Crystal, Case, Theory, Remark, "Eth (thermochemical, 0 K) [eV]"
gas-phase ion-pair formation e⁻ + LaH(NEtMe)2 → LaH(NEtMe)⁺ (rearranged) + NEtMe⁻ + e⁻, -, B2GP-PLYP-D3(BJ)//ωB97X-D3(BJ), not checked against measurements, 7.97
gas-phase dissociative electron attachment e⁻ + GeH3(NHtBu) → GeH2(NHtBu)⁻ + H, -, CCSD(T)//ωB97X-D3(BJ), not checked against measurements, 1.91
ZrCl2(NiPr2) + Cl⁺ + 2e⁻ channel in the electron ionization of gas-phase ZrCl3(NiPr2), -, ωB97M-V//ωB97X-D3(BJ), not checked against measurements, 18.09
the gas-phase dissociative electron attachment e⁻ + GaMe3(thf) → GaMe2(thf) + CH3⁻, thf: tetrahydrofuran, ωB97M-V//ωB97X-D3(BJ), not checked against measurements, 3.35
gas-phase ion-pair formation e⁻ + PtF(acac) → Pt(acac)⁺ + F⁻ + e⁻, acac: acetylacetonato, ωB97M-V//ωB97X-D3(BJ), not checked against measurements, 8.14
gas-phase dissociative electron attachment e⁻ + Sb(OH)(OiPr)2 → Sb(OiPr)2⁻ + OH, -, B2GP-PLYP-D3(BJ)//ωB97X-D3(BJ), not checked against measurements, 2.61
gas-phase dissociative ionization e⁻ + SiMe2(NMe2)2 → SiMe2(NMe2) + NMe2⁺ (rearranged) + 2 e⁻, -, B2GP-PLYP-D3(BJ)//ωB97X-D3(BJ), not checked against measurements, 9.81
gas-phase ion-pair formation e⁻ + Mo(CO)5(SMe2) → Mo(CO)5⁻ + Me2S⁺ + e⁻, -, ωB97M-V//ωB97X-D3(BJ), not checked against measurements, 8.12
gas-phase dissociative electron attachment e⁻ + Si(NMe2)2(OH) → Si(NMe2)2 + OH⁻, -, CCSD(T)//ωB97X-D3(BJ), not checked against measurements, 1.65
gas-phase dissociative ionization e⁻ + SiCl3(OiPr) → SiCl2(OiPr) + Cl⁺ + 2 e⁻, -, CCSD(T)//ωB97X-D3(BJ), not checked against measurements, 17.74
gas-phase dissociative electron attachment e⁻ + HfH(NMe2)2 → HfH(NMe2)⁻ + NMe2, -, B2GP-PLYP-D3(BJ)//ωB97X-D3(BJ), not checked against measurements; spin-contaminated, 4.01
gas-phase ion-pair formation e⁻ + MnCp(CO)2(NH3) → Mn(CO)2(NH3)⁺ + Cp⁻ + e⁻, -, r²SCAN-D4//ωB97X-D3(BJ), not checked against measurements, 8.44
electron-impact cracking of WF4(NH2) gas to WF4⁺ + NH2 + 2e⁻, -, CCSD(T)//ωB97X-D3(BJ), not checked against measurements, 12.64
gas-phase dissociative ionization e⁻ + Ti(OMe)4(AsH3) → Ti(OMe)3(AsH3)⁺ + OCH3 + 2 e⁻, -, B2GP-PLYP-D3(BJ)//ωB97X-D3(BJ), not checked against measurements, 9.14
gas-phase dissociative ionization e⁻ + SnMe2(CF3) → SnMe2⁺ + CF3 + 2 e⁻, -, CCSD(T)//ωB97X-D3(BJ), not checked against measurements, 9.48
the gas-phase dissociative electron attachment e⁻ + BCl2(NC4H8) → BCl(NC4H8) + Cl⁻, ligand: pyrrolidino, B2GP-PLYP-D3(BJ)//ωB97X-D3(BJ), not checked against measurements, 1.64
gas-phase ion-pair formation e⁻ + Zr(OMe)4(SMe2) → Zr(OMe)4⁻ + Me2S⁺ + e⁻, -, r²SCAN-D4//ωB97X-D3(BJ), not checked against measurements, 9.14
gas-phase dissociative electron attachment e⁻ + Co(vtms)(CO)(NO) → Co(vtms)(CO)⁻ + NO, vtms: vinyltrimethylsilane, PBE0-D3(BJ)//ωB97X-D3(BJ), not checked against measurements; a ground state's spin is unsure, 1.14
gas-phase dissociative electron attachment e⁻ + NiH(iPr-amd) → Ni(iPr-amd) + H⁻, "iPr-amd: N,N'-diisopropylacetamidinato", ωB97M-V//ωB97X-D3(BJ), not checked against measurements, 1.85
gas-phase dissociative ionization e⁻ + HfI(NMe2) → HfI + NMe2⁺ (rearranged) + 2 e⁻, -, CCSD(T)//ωB97X-D3(BJ), not checked against measurements, 9.98
electron-impact ion-pair formation from gas-phase Cr(CO)5(PH3) producing Cr(CO)5⁻ and PH3⁺, -, ωB97M-V//ωB97X-D3(BJ), not checked against measurements, 9.35
gas-phase dissociative electron attachment e⁻ + PMe2(OiPr) → PMe(OiPr)⁻ + CH3, -, B2GP-PLYP-D3(BJ)//ωB97X-D3(BJ), not checked against measurements, 2.51
gas-phase ion-pair formation e⁻ + WMe6 → WMe5⁺ + CH3⁻ + e⁻, -, CCSD(T)//ωB97X-D3(BJ), not checked against measurements, 8.14
dissociative electron attachment to gas-phase PH2(NiPr2) yielding H⁻ and PH(NiPr2), -, PBE0-D3(BJ)//ωB97X-D3(BJ), not checked against measurements, 2.36